GaBAsSb (R3m), under an applied pressure of 1 GPa by PBE → DOS within ~0.2 eV of EF 0.366 states/eV per atom, mean magnitude of the group velocity on the Fermi surface 8.766 10⁵ m/s
In4NAs3 (R3m) by PBEsol → DOS within ~0.2 eV of EF 0.104 states/eV per atom
AgGaSSe, isolated sheet by PW91 → DOS within ~0.2 eV of EF 0.745 states/eV per atom
SrMg (Pm-3m), under an applied pressure of 4 GPa by PBEsol → DOS within ~0.2 eV of EF 0.755 states/eV per atom, mean magnitude of the group velocity on the Fermi surface 4.810 10⁵ m/s
PdNi3Ge2Si2 (Pm) by PBEsol → DOS within ~0.2 eV of EF 0.295 states/eV per atom
Al2Mo (P-3m1) by rSCAN → DOS within ~0.2 eV of EF 0.542 states/eV per atom, mean magnitude of the group velocity on the Fermi surface 4.380 10⁵ m/s
NbMoSe4, sheet by PBEsol → DOS within ~0.2 eV of EF 0.669 states/eV per atom
AsSc3SeTe5 (Cm) by LDA (remark: doubtful) → DOS within ~0.2 eV of EF 0.248 states/eV per atom